Simulation summary

RPBE//r2SCAN+rVV10 gives the reaction O-In(NMe2)2* + NH3 → O-In(NH2)(NMe2)* + HNMe2 (co-reactant's ligand exchange; following O-H* + In(NMe2)3 → O-In(NMe2)2* + HNMe2; the grafted In is bonded to one O and one OH of the surface) on α-cristobalite SiO2(101) with 4.9 single silanols per nm² (1.63 nm² cell) (remark: r2SCAN+rVV10 missed its lab check on barriers; a barrierless path may exist; a higher saddle may lie on the way; a lower path may exist; the saddle covers only a later part of the step; the saddle covers only part of the step; the starting surface has a lower form) a backward activation energy from the adsorbed product complex of 0.10 eV.

PBEsol ΔSCF on r2SCAN+rVV10 geometries predicts that a C atom (bonded to H, O and C, and to O of the surface) of intact adsorbed benzaldehyde on hydroxyl-covered monoclinic ZrO₂(1̄11) with a bridging OH density of 4.5 × 10¹⁴ cm⁻² (coverage = 0.75/nm2) (remark: its lab check passed, but had no case like this; a bond of the surface opens) has a binding energy Eb of the carbon 1s level with respect to the vacuum level of the surface without adsorbates (calibrated to one measured line) of 292.50 eV.

r2SCAN with semicore states predicts that an O atom (bonded to 1 In, 2 Ga and 1 Zn at 1.90 to 2.41 Å) in amorphous 1:1:2 indium-gallium-zinc oxide (undefected host, quenched structure no. 8) (remark: such values missed their lab check; a learned potential made the glass) has a ¹⁷O C_Q of 2.22 MHz.

r2SCAN+rVV10 gives TiO₂-terminated tetragonal SrTiO₃ (001), bare before modification, with 7.4 O/nm² substituted by 2 F each (surface unit cell of 1.21 nm²) (remark: a rebuilt layer, which a real surface needn't reach; the slab may be too thin) a mean QTAIM (Bader) atomic charge in the starting surface, surface Ti subsequently bonded to 1 added F of 2.34 e, a ⟨q_Bader⟩ after modification, surface Ti coordinated by 1 added F of 2.34 e, a starting mean length of the surviving Ti–O back bonds at surface Ti to which 1 added F will be bonded of 1.949 angstrom and a mean interatomic distance along intact Ti–O back bonds in the modified surface, for surface Ti binding 1 added F of 1.929 angstrom.

r2SCAN predicts that an O vacancy in amorphous In-Ga-Zn oxide (In:Ga:Zn = 2:1:2) (161-atom sample no. 1, Fermi level at the conduction band minimum, against ½O2) (remark: a learned potential made the glass; not checked against measurements) has a formation energy at the most stable site in charge state +2 of 1.17 eV.

r2SCAN on PBEsol geometries gives randomly placed B atoms on N sites in ZrN [Fm-3m] (12.0 per 100 lattice sites, or 24% of the N sites) a g(EF), electronic density of states per atom at the Fermi level of 0.27 states/(eV atom).

ωB97X-D3(BJ) predicts that gaseous NbF4(OiPr)⁻ (doublet, anion of: tetrafluoro(isopropoxo)niobium) has a shortest distance from the central niobium atom to a ligand fluorine atom of 1.909 angstrom, a longest Nb–F distance from the central atom to a ligand of 2.004 angstrom, a distance between Nb and O of 1.939 angstrom, a minimum bond angle θ(F–Nb–F) of 89 °, a largest F–Nb–F bond angle of 177 ° and a smallest ∠(F–Nb–O) of 89 °.

r2SCAN+rVV10 gives (Mg, W)-codoped w-GaN with Mg on 6.25% and W on 2.08% of cation sites (fully relaxed, single Ga₄₄Mg₃WN₄₈ SQS) an average bond length lav of W of 1.874 angstrom.